[ωB97M-V//ωB97X-D3(BJ)] gaseous AgBr, name: silver monobromide: Ag 5s share of the extra electron's orbital in the relaxed anion = 74 %, Br 4p share of the extra electron's orbital in the relaxed anion = 11 %, share of the extra electron's orbital in the relaxed anion that lies outside the free atoms' occupied shells = 12 %, root-mean-square radius of the extra electron's orbital in the relaxed anion = 2.4 Å